Simulation summary

[HSE] IGZO (InGaZnO₄) in P2/m, Rh dopant on a Ga site (Rh(Ga)), Ga and Zn ordered in rows, charge -1, spin 1/2, about Cs symmetry, nucleus: Rh with 5 O at 2.07 to 2.25 Å, part of the defect and with the most spin (remark: transition-metal guests' couplings missed their lab check; the orbital term is left out, and may be large): ¹⁰³Rh isotropic hyperfine parameter a = 6.95 MHz, anisotropic ¹⁰³Rh hyperfine constant b (A∥ = a + 2b) = -22.0 MHz
[r²SCAN on HSE06 geometries] 4H-silicon carbide, Rh interstitial (Rhᵢ), 4H polytype, charge 0, spin 1/2, about C1 symmetry, nucleus: Rh with 4 C at 1.96 to 2.21 Å and 6 Si at 2.14 to 2.57 Å, part of the defect, 1.96 Å from the atom with the most spin (remark: transition-metal guests' couplings missed their lab check; the orbital term is left out, and may be large): ¹⁰³Rh isotropic hyperfine parameter a = 23.7 MHz, anisotropic ¹⁰³Rh hyperfine constant b (A∥ = a + 2b) = 8.51 MHz
[HSE] alpha-aluminium oxide, Rh interstitial (Rhᵢ), charge +1, spin 1, about S6 symmetry, nucleus: Rh with 6 O at 2.15 Å and 2 Al at 2.24 Å, part of the defect and with the most spin (remark: transition-metal guests' couplings missed their lab check; the orbital term is left out, and may be large): ¹⁰³Rh isotropic hyperfine parameter a = 71.6 MHz, anisotropic ¹⁰³Rh hyperfine constant b (A∥ = a + 2b) = 3.06 MHz